hafnon (hafnium(IV) silicate), Au interstitial (Au_i); r²SCAN (remark: this charge state isn't settled); nearest-neighbour distance dNN of Au (neighbour: Si), charge -3: 2.35 Å; nearest-neighbour distance dNN of Au (neighbour: Si), charge -4: 2.35 Å; nearest-neighbour distance dNN of Au (neighbour: Si), charge -5: 2.35 Å